{"compound": "Nb2N", "space_group": "P-31m", "system": "Ir interstitial migration", "method": "r2SCAN", "q_Bader(Ir) at the transition state [e]": -1.38, "m_Ir at the TS [μB]": 0, "saddle-point relaxation volume [Å3]": 17.7, "shortest Ir-Nb interatomic distance at the saddle point [Å]": 2.25, "shortest Ir-N interatomic distance at the saddle point [Å]": 2.79}